Simulation summary

Compound, Space group, System, Theory, Remark, Result
zinc-blende gallium(III) phosphide, F-43m, "gallium-site iridium, most stable configuration of each charge state", HSE, not checked against measurements, "lowest principal elastic dipole moment at charge +1 and EF = Ev (positive sign: defect expands the lattice) -3.8 eV; intermediate principal value of the elastic dipole tensor (positive = expansive) for charge state +1, Fermi level at the VBM -3.6 eV; maximum principal elastic dipole, charge +1, EF − E_VBM = 0 (positive for expansion) 2.6 eV"
reactant complex (RC) of the protolysis IrCl3(g) + N2H4(g) → Ir(NH2NH)Cl2(g) + HCl(g), -, in the S = 1 spin state, ωB97X-D3(BJ), -, "entropy difference ΔS vs. free reactants (298 K, 1 bar) -167.1 J/(mol K); sum of Hirshfeld charges on the atoms of the first reactant -0.35 e; net unpaired spin population on the atoms from the first reactant 1.94"
ordered Mg0.125Zn0.875Se, F-43m, "magnesium-site lead, ordered structure, atoms exchanged with the bulk elements", HSE, not checked against measurements, defect formation enthalpy with the Fermi energy at midgap 3.22 eV; lowest-formation-energy charge state at midgap 0.00 e; defect formation energy of the +2 charge state for EF at the valence band edge 1.43 eV; defect formation energy of the +1 charge state for EF at the valence band edge 2.06 eV; defect formation energy of the 0 charge state for EF at the valence band edge 3.22 eV
HfZrO4, Pc, "Al on Hf's site next to N on O's site, polar orthorhombic phase, Hf and Zr in alternate (001) planes, charge -1, spin 1/2, on the O site with 2 Hf and 1 Zr at a mean 2.11 Å, about C1 symmetry, nucleus: O with 2 Zr at 2.04 to 2.14 Å and 1 Hf at 2.13 Å, 2.89 Å from the atom with the most spin", PBEsol on HSE06 geometries, this charge is never the stable one, ¹⁷O A_iso -7.20 MHz; anisotropic ¹⁷O hyperfine coupling constant b (A∥ = a + 2b) -3.82 MHz; nuclear quadrupole coupling constant of ¹⁷O 1.55 MHz; spin density integrated over the atom's Voronoi cell 0.023 electrons
decomposition of adsorbed CCHCCCHCHCC to adsorbed CHCCCHCHCC and adsorbed atomic carbon on the Rh(100) surface, -, -, harmonic transition-state theory on RPBE//rev-vdW-DF2, "close to its periodic image, so may depend on the cell's size", "log10 k_fwd (s⁻¹) at 200 °C -0.7; log10 k_fwd (s⁻¹) at 300 °C 1.6; log10 k_fwd (s⁻¹) at 400 °C 3.3; log10 kb (s⁻¹ per site, unit coverages) at 300 °C -1.7"
adsorbate-free Pt(111), -, "O atom (in CH2O; bonded to C, and to 2 Pt of the surface) of the adsorbed product of the step OMe* → H2C=O* + H* (earlier: OMe is adsorbed alone), surface coverage 0.94 nm⁻²", r²SCAN+rVV10, the program warned about the relaxation's electronic state; the product may have lower forms, bond length d(O-C) 1.38 Å; adsorbate–surface O–Pt bond length 2.18 Å; vertical position with respect to the top non-H surface atom prior to adsorption 1.7 Å
amorphous In-Ga-Zn oxide (In:Ga:Zn = 3:1:1), -, "Ga atom (neighbours O at 1.83, 1.88 and 1.88 Å; H at 1.63 Å; nearest metal Ga at 3.14 Å; 1.63 Å from the defect) at an O vacancy holding two H (charge 0; as two H on metals; the missing O was bonded to 2 In and 1 Ga; nearest metals In at 1.8 Å, Ga at 2.0 Å, In at 2.9 Å, Zn at 3.1 Å and In at 3.3 Å)", r²SCAN, not checked against measurements; a learned potential made the glass; includes a lasting rearrangement of the glass; with the core hole its sign may differ, "Ga 1s binding energy shift in the initial-state approximation, relative to the Ga mean in the pristine film 0.61 eV; initial-state contribution to the Ga 1s binding energy shift, referenced to the same atom with no defect present 0.43 eV"
the reaction CuI* → Cu* + I* on Al-terminated θ-CuAl2(001) precovered with 6.8 I per nm², -, 1.46 nm² cell, optB88-vdW//rev-vdW-DF2, the same calculation in rev-vdW-DF2 missed its lab check on clean surfaces' barriers; the saddle has no imaginary mode on a rigid slab; the surface itself rearranges; the saddle is mainly another motion than the bond's breaking; a reactant or product has no intact minimum, ETS relative to the gas-phase reactant -1.89 eV; difference in gas-referenced transition-state energy between the covered and clean surfaces (covered − clean) 1.01 eV
otherwise clean Si(001)-(2×1) surface, -, "reaction SbH2* → SbH* + H* (decomposition of an adsorbed fragment; the group's H moves to a surface Si atom that is three or more bonds from its site, and its Sb atom bonds to a surface Si atom that is bonded to its site) at the two atoms of one dimer (Si-SbH2 and Si-H), 2.36 nm² surface cell", r²SCAN+rVV10, a bare dimer is flat rather than buckled in some state, zero-point energy correction to the reaction energy 0.04 eV
amorphous InGaZnO_x (In/Ga/Zn molar ratio 2/1/3), -, "O atom (bonded to 2 In and 2 Zn; 3.32 Å from the defect) at an O vacancy (charge +2; the missing O was bonded to 2 In and 1 Zn; nearest metals Zn at 2.1 Å, In at 2.4 Å, In at 2.8 Å, Zn at 3.1 Å and Zn at 3.1 Å)", HSE06 on r²SCAN geometries, such values missed their lab check; a learned potential made the glass; includes a lasting rearrangement of the glass, C_Q (e²qQ/h) of ¹⁷O 2.33 MHz
adsorbate-free Co(0001), -, "Cl atom (bonded to 3 Co of the surface; one of 4 alike) of reacted SnCl4 (split into Sn (on Co) and 4 × Cl (on Co)), surface coverage 1.19 nm⁻²", r²SCAN ΔSCF on r²SCAN+rVV10 geometries, not checked against measurements; other products may be lower, "Cl 2p3/2 BE shift (after adding the work function of the surface without adsorbates, reference: Cl attached to Sn in SnCl4 vapor) -2.60 eV; Cl 2p3/2 BE shift, initial-state part (adsorbate-free surface WF added, reference: Cl bonded to Sn in gas-phase SnCl4) 0.22 eV; Cl 2p3/2 BE shift due to final-state effects, referenced to Cl bound to Sn in SnCl4 vapor (WF of the adsorbate-free surface added to the BE) -2.82 eV"
amorphous SiO_x network with stoichiometry x = 1.5 (represented by Si44O66), -, "reaction Si-Si + H2 → Si-H + H-Si of one molecule with one Si-Si bond, at one 2.41 Å bond picked as typical, with the attacked Si bonded to 4 Si, and the leaving Si to 2 O and 2 Si at angles of 102°, 110° and 118° to the bond", PBE0-D3(BJ) on r²SCAN+rVV10 geometries, not checked against measurements; the glass is a bond-switching model, relative energy ΔE of the reactant complex (free gas + empty glass = 0) -0.17 eV
"rupture of the In-N linkage in the In(NH2)2(NH3)-NHIn(NH2)2(NH3) cluster (a model of InN) by H2O2 with its O-O bond intact, in water", -, "3 additional explicit H₂O, etchant at 1 mol L⁻¹, path starting with binding of the new group at the metal center", ωB97M-V/SMD//B3LYP-D4, "this method missed its lab check; the metal has fewer neighbors than in many solids, so may react far more easily than its film; the metal may hold too few waters; ωB97M-V's barriers on metals are below measured ones; forms with a further bridge, which can be much lower, were left out", gas-phase electronic contribution to ΔG‡ at 25 °C 98.5 kJ mol⁻¹; continuum solvation contribution to ΔG‡ at 25 °C -47.8 kJ mol⁻¹; ΔZPE term of the free-energy barrier ΔG‡ at 25 °C -3.2 kJ mol⁻¹; thermal enthalpy term in the activation free energy at 25 °C 0.6 kJ mol⁻¹; entropy term (-TΔS) of the free energy barrier at 25 °C -2.7 kJ mol⁻¹
CH3C(O)CHCCH2 adsorbed on Si-terminated PtSi(011) (axes b < a < c) precovered with 15.8 Si per nm², -, 1.58 nm² cell, rev-vdW-DF2, this method missed its lab check on clean surfaces; the surface itself rearranges; the search may have missed a lower arrangement of the layer, energy of adsorption (negative = exothermic) -3.15 eV; ΔE_ads relative to the clean surface (positive = weaker adsorption) 0.15 eV
Ga-Zn-O in the amorphous phase (Ga:Zn at. ratio 2:1), -, "Ga atom (with a share of the trapped electrons; neighbours O at 1.87, 1.89 and 1.92 Å; nearest metal Zn at 2.31 Å; 4.15 Å from the defect) at interstitial H (charge -1; as a hydroxyl; nearest metals Zn at 2.2 Å, Zn at 2.5 Å, Ga at 2.5 Å, Ga at 2.7 Å and Ga at 2.7 Å)", r²SCAN, a learned potential made the glass; the structure isn't a minimum in HSE06; metals trap two of the electrons; includes a lasting rearrangement of the glass, sphere-projected s population difference for the same atom (defective minus defect-free) 0.14
bare monoclinic HfO2(-111), -, "C atom (bonded to H and 2 C; one of 4 alike) of intact adsorbed benzotriazole, coverage 0.76 per nm²", r²SCAN ΔSCF on r²SCAN+rVV10 geometries, "not checked against measurements; at best metastable, as a reacted form is lower", "initial-state part of the C 1s shift (relative to C bonded to H and 2 C in gaseous benzotriazole, a mean over 4 such atoms) 1.41 eV"
cubic titanium monocarbide, -, titanium-site beryllium, RPBE, not checked against measurements, "defect relaxation volume -1.3 Å3; biaxial strain coefficient of the formation energy, (001) plane, tensile strain positive 29 meV/%; strain coefficient of the formation energy for uniaxial stress along [100], tension positive 11 meV/%"
amorphous Ga-Zn oxide (Ga:Zn = 1:5), -, "Zn atom (with a share of the trapped electrons; neighbours O at 1.96, 1.99 and 2.08 Å; nearest metal Zn at 2.48 Å; 1.87 Å from the defect) at an O vacancy (charge 0; the missing O was bonded to 4 Zn; nearest metals Zn at 1.5 Å, Zn at 1.5 Å, Zn at 1.9 Å, Zn at 2.4 Å and Zn at 3.4 Å)", LAK on r²SCAN geometries, such values missed their lab check; a learned potential made the glass, nuclear quadrupole coupling constant C_Q of ⁶⁷Zn 18.5 MHz; ηQ 0.34
TiN(100) (clean surface), -, "Cl atom (bonded to Si, and to Ti of the surface; one of 2 alike) of intact adsorbed SiCl2, surface coverage 0.86 nm⁻²", r²SCAN+rVV10, -, bond length d(Cl-Si) 2.17 Å; adsorbate–surface Cl–Ti bond length 2.78 Å; vertical position with respect to the top non-H surface atom prior to adsorption 2.6 Å
amorphous In-Ga-Zn oxide (In:Ga:Zn = 1:1:2), -, "O atom (neighbours Zn at 1.91 Å (which has 4 O), Zn at 1.93 Å (4 O), In at 2.06 Å (5 O)), defect-free, quenched sample 7", HSE06 ΔSCF on r²SCAN geometries, not checked against measurements; a learned potential made the glass, XPS chemical shift ΔEb of the O 1s level relative to its mean in the defect-free film -0.41 eV
Ia-3 In2O3 with 9.5×10²⁰ Ce atoms/cm³ occupying 3.12% of the In positions, -, "dopants: neutral and periodic, site neighbors: 6 O, lattice: undoped r2SCAN, site symmetry: 2, SOC: off", r²SCAN, "the same calculation in HSE06 missed its lab check; another form is close in energy, and other methods may prefer it; the mass is rough, as the band is strongly mixed; dopant states pin the Fermi level, so the carrier count is an estimate", electron optical effective mass 0.375 m_0; plasma energy Ep without background dielectric screening 1.26 eV
INT3 of H2F3⁻ attack on the Si-N bond of the Si₃N₄ cluster model Si(NHSiH3)F2-NHSiH3 in aqueous solution, -, "3 further explicit waters, etchant at 1 mol/L, associative path; at this point: adduct", ωB97M-V/SMD//B3LYP-D4, -, Si–N(leaving group) Wiberg bond index 0.59; IAO charge on the central Si atom 1.92 e; IAO partial charge of the leaving nitrogen atom -1.15 e
β-Si3N4(0001) with 6.0 NH2 and 6.0 NH per nm², -, "reaction N-Ti(NMe2)3* + N2H4 → N-Ti(NMe2)2(NHNH2)* + HNMe2 (co-reactant's ligand exchange; following N-H* + Ti(NMe2)4 → N-Ti(NMe2)3* + HNMe2; the grafted Ti is bonded to one NH of the surface), 1.50 nm² cell", transition-state theory on HSE06-D3(BJ)//r²SCAN+rVV10, r2SCAN+rVV10 missed its lab check on barriers, log10 of the number of barrier crossings per second per free site from the gas at 1 Torr and 100 °C -2.7; log10 of the number of barrier crossings per second per free site from the gas at 1 Torr and 200 °C -1.8; log10 of the number of barrier crossings per second per free site from the gas at 1 Torr and 300 °C -1.1; log10 of the number of barrier crossings per second per free site from the gas at 1 Torr and 400 °C -0.6; log10(k/s⁻¹) from the adsorbed state at 100 °C 1.9; log10(k/s⁻¹) from the adsorbed state at 200 °C 4.3
the aqueous oxidation of the Si-Ge bond of Si(GeH3)(OH)2-GeH3 (a cluster model of SiGe) by HO2⁻, -, "2 further explicit waters, etchant at 1 mol/L, multistep oxidation", PBE0-D3(BJ)/SMD//B3LYP-D4, this method missed its lab check, "G(reactant complex) − G(separated reactants) at 25 °C -10.0 kJ mol⁻¹; ΔGIM relative to the sum of the isolated reactants (adduct intermediate, T = 25 °C) -2.1 kJ mol⁻¹; Gibbs free energy of TS2 (Ge–O bond formation, Si–Ge and O–O bond cleavage, H transfer) relative to the separated reactants at 25 °C 7.0 kJ mol⁻¹; Gibbs energy ΔG of the post-reactive complex relative to the reactants at infinite separation (25 °C) -455.7 kJ mol⁻¹"